Simulation summary

At the rev-vdW-DF2 level, monoclinic BrMgS2Sb [C2/m] shows a magnetic moment of 0.00 μB per atom.